DFT results

## hexagonal Sr4Ca3Ni3 intermetallic (space group P6_3mc)
DFT-PBE results
ΔEf: -0.01 eV per atom

## trigonal WMo2 intermetallic (space group P-3m1), -0.5% biaxial strain parallel to (0001)
DFT-r2SCAN results
cell volume per atom: 15.7 Å³ per atom

## 1T-zirconium diselenide
MACE-MPA-0 (machine-learned potential) results
remark: doubtful: it includes the strain energy of another functional's geometry
ΔEf: -1.33 eV per atom

## tetragonal copper cadmium lead telluride (Cu2CdPbTe4) (space group I-42m)
PET-OMat-S (machine-learned potential) results
remark: without LO-TO splitting
top zone-centre optical mode: 161 cm^-1

## rhombohedral ScB2N3 (space group R-3c), same cell size and shape as AlB2N3
rev-vdW-DF2 results
average nearest-neighbour interatomic distance: 1.501 Å
average nearest-neighbor distance at the 3-coordinate Sc site: 1.985 Å

## SnGeO2 (space group P4/nmm)
rVV10 results
lattice constant a: 3.778 Å
c: 9.431 Å
D_calc: 5.511 g/cm³
average nearest-neighbour interatomic distance: 2.188 Å
shortest bond length from Sn to its first coordination sphere: 2.241 Å
longest Sn–X distance (X = first-shell neighbor): 2.241 Å

## tetragonal Sn2ZnCdCu4S8 (space group P-42m), -1% biaxial strain parallel to (001)
DFT-PBEsol results
cell volume per atom: 20.0 Å³ per atom

## AuSb2 (space group Pa-3)
revTPSS results
DOS near EF (about ±0.4 eV): 0.405 states/eV per atom